Calculated properties

## La on Hf's site in a stack of monoclinic HfO2(010) between TiN(001) electrodes, 2.8 Å from the electrode's outer plane at interface 1, at a site bonded to 7 O, 9.4×10¹³ per cm²
HSE06 results
remark: one site in one model; only its sign was checked against measurements
change in the barrier to electrons at the gate electrode (positive when the effective work function goes up): 0.28 eV

## O_N substitution in the TiN(001)/amorphous ZrO2/TiN(001) sandwich, in the electrode's outer plane at interface 1, at a site bonded to 5 Ti, 8.6×10¹³ per cm²
r2SCAN results
remark: one site in one model; the oxide holds a little charge at the Fermi level; only its sign was checked against measurements
change in the barrier to electrons at the gate electrode (positive when the effective work function goes up): -0.04 eV